Computed values

In experiments on WO3 (P21/c), the electron affinity is 6.4 eV.
Q: What does r2SCAN+rVV10 give for triclinic tungstia(001) in P-1 (remark: the crystal distorts in a learned potential)?
A: The semilocal electron affinity χ = E_vac − EC is 6.22 eV and the ionisation potential from a semi-local functional is 8.49 eV.